DFT results

At the PET-OMat-S (machine-learned potential) level, Cs2Ge2Br3I3 in Pmmm (remark: without LO-TO splitting) shows a highest Γ-point phonon frequency of 126 cm⁻¹.
According to MACE-MPA-0 (machine-learned potential), LiAg2 in Fd-3m, #227 (remark: without LO-TO splitting) has a highest Γ-point phonon frequency of 222 cm⁻¹.
At the r2SCAN level, TiIrCo2 in P4/mmm, #123 (remark: without LO-TO splitting) shows a highest Γ-point phonon frequency of 267 cm⁻¹.
At the PBEsol level, HfZrO4 in P-4m2 (+0.8% uniaxial strain along [110]) (remark: without LO-TO splitting) shows a highest Γ-point phonon frequency of 650 cm⁻¹.